Experiment gives C (Fd-3m) a shear modulus of 534.3 GPa (diamond, Brillouin scattering), a Young's modulus of 1200 GPa (diamond, approximate value), a C11 of 1076 GPa (diamond, single crystal, 293 K, ultrasonic), a C12 of 125 GPa (diamond, 300 K), a C44 of 577.4 GPa (cubic, 298 K) and a Poisson's ratio of 0.069 (diamond, CVD diamond).
Task: estimate the PET-OMat-S (machine-learned potential) result for cubic diamond (C).
Answer: polycrystalline shear modulus in the Voigt-Reuss-Hill approximation 493.2 GPa, VRH Young's modulus 1066 GPa, second-order elastic constant C11 1000 GPa, second-order elastic constant C12 136.3 GPa, second-order elastic constant C44 538.9 GPa and VRH Poisson's ratio 0.081

In experiments on O2Si (amorphous), the electron mass is 0.5 m_e (film, tunnelling effective mass, thermally grown thin oxide, Fowler-Nordheim tunnelling).
Q: What does GGA-PBEsol give for O₂Si [P2₁2₁2₁] (biaxially strained by +1% in the (010) plane)?
A: The effective mass of electrons is 0.55 m₀.

Task: estimate the LDA result for Cd2Ta3O8 [C2/m].
Answer: E_form -2.5 eV atom⁻¹

Q: What does r2SCAN+rVV10 give for Fe2I5Br [Cm]?
A: The E_form is -0.6 eV atom⁻¹.